InGaZnO4 in a low-density amorphous state at 4.75 g/cm³, O atom (neighbours Ga at 1.81 Å (which has 4 O), Ga at 1.86 Å (4 O), In at 2.08 Å (5 O)), defect-free, melt-quenched sample 4, broadened by 1 eV, energy scale aligned to the experimental peak of ZnO / r²SCAN with half a core hole (remark: such values missed their lab check; a learned potential made the glass) / onset of the O K-edge absorption (where the cross-section reaches 0.25 Mb) 532.65 eV / centroid of the O K-edge absorption (over 528 to 548 eV) 539.13 eV / peak energy of the O K-edge absorption (1st of 3 peaks) 536.2 eV / peak energy of the O K-edge absorption (2nd of 3 peaks) 539.3 eV / peak energy of the O K-edge absorption (3rd of 3 peaks) 544.4 eV